Calculated properties

We ran PET-OMAD-S (machine-learned potential) on rhombohedral CdAlAsS (R3m) (on the lattice of CdGaAsS) (remark: without LO-TO splitting) and found that its highest-frequency Γ mode without LO–TO splitting is 405 1/cm.
We ran DFT-PBEsol on CoNi3Ga4Ge4 (I-42m) (-3.6% uniaxial strain along [110]) and found that its mean atomic volume is 14 Å3/atom.
We ran DFT-r2SCAN on rhombohedral Zn2AlBiO6 (zinc aluminum bismuth oxide) (R3) and found that its minimum optical phonon frequency ω_min at the Γ point (imaginary modes negative) is 124.2 1/cm.
When BaCO3 (R3m) (+1% biaxial strain in the (0001) plane, other dimensions held) is calculated with HSEsol, the computed Eg is 6.3 eV.